With r²SCAN shifted to the HSE06 gap, we obtain for ErTaO4 [C2/c, #15] a refractive index in the long-wavelength limit of 2.04, a high-frequency dielectric constant of 4.17, a 589 nm refractive index of 2.08, a long-wavelength refractive-index anisotropy of 0.093, a Δn at 589 nm of 0.100 and an Abbe number Vd of 44.
With r²SCAN+U shifted to the HSE06 gap, we obtain for FrCeCl5 [Immm, #71] a refractive index in the long-wavelength limit of 1.79, a high-frequency dielectric constant of 3.20, a 589 nm refractive index of 1.87, a long-wavelength refractive-index anisotropy of 0.136, a Δn at 589 nm of 0.172 and an Abbe number Vd of 11.
With r²SCAN shifted to the HSE06 gap, we obtain for KVO2(SO4)·3H2O [P2_1, #4] a refractive index in the long-wavelength limit of 1.67, a high-frequency dielectric constant of 2.79, a 589 nm refractive index of 1.70, a long-wavelength refractive-index anisotropy of 0.116, a Δn at 589 nm of 0.125 and an Abbe number Vd of 35.
With r²SCAN shifted to the HSE06 gap + spin-orbit coupling, we obtain for delta-CsPbI3 a refractive index in the long-wavelength limit of 2.26, a high-frequency dielectric constant of 5.09, a 589 nm refractive index of 2.48, a long-wavelength refractive-index anisotropy of 0.074, a Δn at 589 nm of 0.117 and a photon energy at which the direct absorption coefficient reaches 1 μm⁻¹ of 2.54 eV. When CsPbI3 (phase not stated) is measured, the refractive index is 2.46 (at 435 nm).
Calculations on C13H15F3N2OS [P2_1, #4] with r²SCAN+rVV10 shifted to the HSE06 gap yield a refractive index in the long-wavelength limit of 1.62, a high-frequency dielectric constant of 2.64, a 589 nm refractive index of 1.65, a long-wavelength refractive-index anisotropy of 0.114, a Δn at 589 nm of 0.123 and an Abbe number Vd of 37.
Calculations on Ce2SbS5Br [P2_1/c, #14] with r²SCAN shifted to the HSE06 gap yield a refractive index in the long-wavelength limit of 2.42, a high-frequency dielectric constant of 5.85, a 589 nm refractive index of 2.52, a long-wavelength refractive-index anisotropy of 0.155, a Δn at 589 nm of 0.180 and a photon energy at which the direct absorption coefficient reaches 1 μm⁻¹ of 2.76 eV.
With r²SCAN+rVV10 shifted to the HSE06 gap, we obtain for K3Ho2ErSe6 [C2/m, #12] a refractive index in the long-wavelength limit of 2.28, a high-frequency dielectric constant of 5.18, a 589 nm refractive index of 2.41, a long-wavelength refractive-index anisotropy of 0.121, a Δn at 589 nm of 0.165 and an Abbe number Vd of 12.
Calculations on LuMoO4Br [P-1, #2] with r²SCAN shifted to the HSE06 gap yield a refractive index in the long-wavelength limit of 2.05, a high-frequency dielectric constant of 4.20, a 589 nm refractive index of 2.11, a long-wavelength refractive-index anisotropy of 0.110, a Δn at 589 nm of 0.121 and an Abbe number Vd of 23.
Calculations on RaCeO3 [Imma] with r²SCAN shifted to the HSE06 gap yield a refractive index in the long-wavelength limit of 2.07, a high-frequency dielectric constant of 4.28, a 589 nm refractive index of 2.13, a long-wavelength refractive-index anisotropy of 0.015, a Δn at 589 nm of 0.017 and an Abbe number Vd of 26.
With r²SCAN+rVV10 shifted to the HSE06 gap, we obtain for K2Ho2PaS6 [C2/m, #12] a refractive index in the long-wavelength limit of 2.12, a high-frequency dielectric constant of 4.50, a 589 nm refractive index of 2.42, a long-wavelength refractive-index anisotropy of 0.184, a Δn at 589 nm of 0.502 and a photon energy at which the direct absorption coefficient reaches 1 μm⁻¹ of 1.99 eV.
With r²SCAN shifted to the HSE06 gap, we obtain for Na3LiHf2Se6 [C2/m, #12] a refractive index in the long-wavelength limit of 2.54, a high-frequency dielectric constant of 6.48, a 589 nm refractive index of 2.82, a long-wavelength refractive-index anisotropy of 0.188, a Δn at 589 nm of 0.316 and a photon energy at which the direct absorption coefficient reaches 1 μm⁻¹ of 2.84 eV.
Calculations on Rb3Sb2Br9 [P-3m1, #164] with r²SCAN+rVV10 shifted to the HSE06 gap yield a refractive index in the long-wavelength limit of 2.18, a high-frequency dielectric constant of 4.76, a 589 nm refractive index of 2.46, a long-wavelength refractive-index anisotropy of 0.013, a Δn at 589 nm of 0.031 and a photon energy at which the direct absorption coefficient reaches 1 μm⁻¹ of 2.37 eV.
With r²SCAN+rVV10 shifted to the HSE06 gap, we obtain for Pb5I2F8 [R3m, #160] a refractive index in the long-wavelength limit of 2.12, a high-frequency dielectric constant of 4.51, a 589 nm refractive index of 2.20, a long-wavelength refractive-index anisotropy of 0.093, a Δn at 589 nm of 0.107 and an Abbe number Vd of 20.
Calculations on K2PdBr4Cl2 [C2/m] with r²SCAN+rVV10 shifted to the HSE06 gap yield a refractive index in the long-wavelength limit of 2.28, a high-frequency dielectric constant of 5.20, a 589 nm refractive index of 2.92, a long-wavelength refractive-index anisotropy of 0.224, a Δn at 589 nm of 0.638 and a photon energy at which the direct absorption coefficient reaches 1 μm⁻¹ of 2.03 eV.
With r²SCAN shifted to the HSE06 gap, we obtain for RbNpTiO5 [C2/c, #15] a refractive index in the long-wavelength limit of 1.96, a high-frequency dielectric constant of 3.83, a 589 nm refractive index of 2.02, a long-wavelength refractive-index anisotropy of 0.137, a Δn at 589 nm of 0.182 and a photon energy at which the direct absorption coefficient reaches 1 μm⁻¹ of 2.98 eV.
With r²SCAN shifted to the HSE06 gap, we obtain for CaGeS2 [Pmn21] a refractive index in the long-wavelength limit of 3.04, a high-frequency dielectric constant of 9.22, a 589 nm refractive index of 3.38, a long-wavelength refractive-index anisotropy of 0.382, a Δn at 589 nm of 0.782 and a photon energy at which the direct absorption coefficient reaches 1 μm⁻¹ of 1.59 eV.